First-principles data

Within HSE06, a missing Y atom in cubic Y2O3 [Ia-3] (charge +1, spin 1, on the Y site with 6 O at a mean 2.28 Å, about C1 symmetry, nucleus: O with 1 O at 1.32 Å and 2 Y at 2.58 to 2.62 Å, 3.84 Å from the atom with the most spin, mean of 2 alike) (remark: the state is in doubt) is found to have an oxygen-17 hyperfine interaction tensor eigenvalue closest to zero of 17.9 MHz, an oxygen-17 hyperfine interaction tensor eigenvalue with the middle absolute value of 19.7 MHz, a ¹⁷O A-tensor eigenvalue of largest magnitude of -108 MHz and a core-polarization contribution to the ¹⁷O isotropic hyperfine coupling constant of 34.7 MHz. Within HSE06, a missing Zn atom next to a missing O atom in wurtzite ZnO (charge +2, spin 1, about Cs symmetry, nucleus: O with 4 Zn at 1.95 to 1.98 Å, 3.04 Å from the atom with the most spin, mean of 2 alike, the higher in isotropic coupling's size of 2 such) is found to have an oxygen-17 hyperfine interaction tensor eigenvalue closest to zero of 1.01 MHz, an oxygen-17 hyperfine interaction tensor eigenvalue with the middle absolute value of 1.03 MHz, a ¹⁷O A-tensor eigenvalue of largest magnitude of -7.68 MHz and a core-polarization contribution to the ¹⁷O isotropic hyperfine coupling constant of 2.40 MHz. Si-site Ge next to Si-site C in α-quartz SiO2 [P3_221] (charge +1, spin 1/2, about C1 symmetry, nucleus: O with 1 Si at 1.66 Å, with the most spin) was studied in HSE06, where its oxygen-17 hyperfine interaction tensor eigenvalue closest to zero equals 95.1 MHz, its oxygen-17 hyperfine interaction tensor eigenvalue with the middle absolute value equals 96.8 MHz, its ¹⁷O A-tensor eigenvalue of largest magnitude equals -308 MHz and its core-polarization contribution to the ¹⁷O isotropic hyperfine coupling constant equals 112 MHz. Within HSE06, N on O's site next to Si on Hf's site in monoclinic HfO2 [P21/c] (charge 0, spin 1/2, on the O site with 4 Hf at a mean 2.20 Å, about C1 symmetry, nucleus: O with 3 Hf at 2.04 to 2.12 Å, 3.16 Å from the atom with the most spin) (remark: this charge is never the stable one) is found to have an oxygen-17 hyperfine interaction tensor eigenvalue closest to zero of -0.54 MHz, an oxygen-17 hyperfine interaction tensor eigenvalue with the middle absolute value of -0.59 MHz, a ¹⁷O A-tensor eigenvalue of largest magnitude of -7.50 MHz and a core-polarization contribution to the ¹⁷O isotropic hyperfine coupling constant of 1.72 MHz. Within HSE06, Al-site Fe in corundum (Al2O3) (charge -2, spin 3/2, about C3 symmetry, nucleus: O with 4 Al at 1.85 to 1.97 Å, 3.23 Å from the atom with the most spin, mean of 3 alike) is found to have an oxygen-17 hyperfine interaction tensor eigenvalue closest to zero of 0.09 MHz, an oxygen-17 hyperfine interaction tensor eigenvalue with the middle absolute value of 0.10 MHz, a ¹⁷O A-tensor eigenvalue of largest magnitude of -1.04 MHz and a core-polarization contribution to the ¹⁷O isotropic hyperfine coupling constant of 0.07 MHz. In-site Cu in c-In2O3 (charge -1, spin 1/2, on the In site with 6 O at a mean 2.19 Å, about C2 symmetry, nucleus: O with 1 Cu at 1.99 Å and 3 In at 2.18 to 2.21 Å, 1.99 Å from the atom with the most spin, mean of 2 alike) was studied in HSE06, where its oxygen-17 hyperfine interaction tensor eigenvalue closest to zero equals -33.0 MHz, its oxygen-17 hyperfine interaction tensor eigenvalue with the middle absolute value equals -33.0 MHz, its ¹⁷O A-tensor eigenvalue of largest magnitude equals -68.3 MHz and its core-polarization contribution to the ¹⁷O isotropic hyperfine coupling constant equals 9.14 MHz. Within HSE06, a missing Ga atom next to Ga-site Al in beta-Ga2O3 [C2/m] (charge -1, spin 1, on the Ga site with 4 O at a mean 1.84 Å and the Ga site with 4 O at a mean 1.84 Å, about C2h symmetry, nucleus: O with 4 Ga at 1.88 to 2.10 Å, 2.73 Å from the atom with the most spin, mean of 4 alike) is found to have an oxygen-17 hyperfine interaction tensor eigenvalue closest to zero of 0.11 MHz, an oxygen-17 hyperfine interaction tensor eigenvalue with the middle absolute value of 0.12 MHz, a ¹⁷O A-tensor eigenvalue of largest magnitude of -7.13 MHz and a core-polarization contribution to the ¹⁷O isotropic hyperfine coupling constant of 1.88 MHz. Within HSE06, Ga-site Sb in ZnGaInO4 [P2/m] (Ga and Zn ordered in rows, charge +1, spin 1/2, about Cs symmetry, nucleus: O with 1 Ga at 1.88 Å, 1 Sb at 2.02 Å and 1 Zn at 2.03 Å, 2.02 Å from the atom with the most spin, mean of 2 alike) (remark: this charge is never the stable one) is found to have an oxygen-17 hyperfine interaction tensor eigenvalue closest to zero of -155 MHz, an oxygen-17 hyperfine interaction tensor eigenvalue with the middle absolute value of -155 MHz, a ¹⁷O A-tensor eigenvalue of largest magnitude of -221 MHz and a core-polarization contribution to the ¹⁷O isotropic hyperfine coupling constant of 15.3 MHz. Within HSE06, a missing Zr atom next to a missing O atom in baddeleyite (ZrO2) (charge -3, spin 1/2, on the O site with 3 Zr at a mean 2.09 Å, about C1 symmetry, nucleus: O with 4 Zr at 2.13 to 2.31 Å, 5.55 Å from the atom with the most spin) is found to have an oxygen-17 hyperfine interaction tensor eigenvalue closest to zero of -3.73 MHz, an oxygen-17 hyperfine interaction tensor eigenvalue with the middle absolute value of -3.94 MHz, a ¹⁷O A-tensor eigenvalue of largest magnitude of -6.48 MHz and a core-polarization contribution to the ¹⁷O isotropic hyperfine coupling constant of 0.43 MHz. Within HSE06, Hf-site Cu in ordered Hf0.5Zr0.5O2 [Pc] (polar orthorhombic phase, Hf and Zr in alternate (001) planes, charge +2, spin 3/2, about C1 symmetry, nucleus: O with 1 Zr at 2.22 Å, 1 Hf at 2.25 Å and 1 O at 2.50 Å, with the most spin) (remark: a lower, rearranged state exists) is found to have an oxygen-17 hyperfine interaction tensor eigenvalue closest to zero of 25.2 MHz, an oxygen-17 hyperfine interaction tensor eigenvalue with the middle absolute value of 28.4 MHz, a ¹⁷O A-tensor eigenvalue of largest magnitude of -103 MHz and a core-polarization contribution to the ¹⁷O isotropic hyperfine coupling constant of 38.5 MHz. Within HSE06, Cu on Ti's site in rutile TiO2 [P42/mnm] (charge 0, spin 3/2, about C1 symmetry, nucleus: O with 1 Cu at 1.97 Å and 2 Ti at 2.14 to 2.17 Å, 1.97 Å from the atom with the most spin) (remark: a lower, rearranged state exists) is found to have an oxygen-17 hyperfine interaction tensor eigenvalue closest to zero of -5.48 MHz, an oxygen-17 hyperfine interaction tensor eigenvalue with the middle absolute value of 22.6 MHz, a ¹⁷O A-tensor eigenvalue of largest magnitude of -111 MHz and a core-polarization contribution to the ¹⁷O isotropic hyperfine coupling constant of 45.7 MHz. A missing O atom in hafnon (HfSiO4) (charge -3, spin 1/2, about Cs symmetry, nucleus: O with 1 Si at 1.63 Å and 2 Hf at 2.12 to 2.25 Å, 3.73 Å from the atom with the most spin, mean of 2 alike) was studied in HSE06 (remark: the state is in doubt), where its oxygen-17 hyperfine interaction tensor eigenvalue closest to zero equals -5.30 MHz, its oxygen-17 hyperfine interaction tensor eigenvalue with the middle absolute value equals -5.42 MHz, its ¹⁷O A-tensor eigenvalue of largest magnitude equals -8.73 MHz and its core-polarization contribution to the ¹⁷O isotropic hyperfine coupling constant equals 0.65 MHz.